polar orthorhombic HfO2 (space group #29), defect pair of an interstitial hydrogen atom and an aluminum substitutional on hafnium (H_{i}–Al_{Hf}), charge +1, spin 1/2, about C1 symmetry, nucleus: Hf with 7 O at 2.04 to 2.23 Å, 2.04 Å from the atom with the most spin / hybrid DFT (HSE06) (remark: a lower, rearranged state exists; the electron may be partly the host's own; the isotropic part lacks core polarization) / ¹⁷⁷Hf isotropic hyperfine parameter a_iso -26.0 MHz / ¹⁷⁷Hf anisotropic hyperfine parameter b (A∥ = a + 2b) 0.65 MHz
solid Ti(C16H29Si)(C7H7) (C16H29Si has SMILES Cc1c(C(C)C)c(C(C)C)c(C)[c-]1[Si](C)(C)C, C7H7 has SMILES C1=CC=C[CH-]C=C1), molecular crystal, space group Cmce, 4 formula units per primitive cell, hypothetical packing copied from the Zr analogue / r2SCAN-D4//rev-vdW-DF2 (remark: the same calculation in rev-vdW-DF2 missed its lab check on differences between like compounds) / E_sub (no ZPE or thermal corrections) 115.6 kJ mol⁻¹ / heat of sublimation at 298 K (approximated as static energy − 2RT) 110.6 kJ mol⁻¹ / D4 term of the sublimation energy excluding zero-point and thermal effects 85.4 kJ mol⁻¹
alpha-quartz SiO2, defect pair of an interstitial lithium atom and an aluminum substitutional on silicon (Li_{i}–Al_{Si}), charge -1, spin 1/2, about C1 symmetry, nucleus: O with 2 Si at 1.60 to 1.67 Å, 1.67 Å from the atom with the most spin / hybrid DFT (HSE06) (remark: this charge is never the stable one) / l = 1 component of the spin population in the atom's PAW sphere 0.064 electrons
inward diffusion of F at the Ru/Si-terminated CsCl-type RuSi(110) surface, 1.4 F atoms/nm², from its most stable site on the surface to that up to 2.15 Å deep / RPBE + harmonic transition-state theory on rescaled rev-vdW-DF2 geometries and vibrations (remark: not checked against measurements; the shallow and deep sites lie at nearly one depth; rough, as the saddle is mainly a motion of other atoms; the saddle leads to a state with a displaced host atom) / log₁₀(k/s⁻¹) at 200 °C -45.1 / log₁₀(k/s⁻¹) at 300 °C -35.1 / log₁₀(k/s⁻¹) at 400 °C -28.1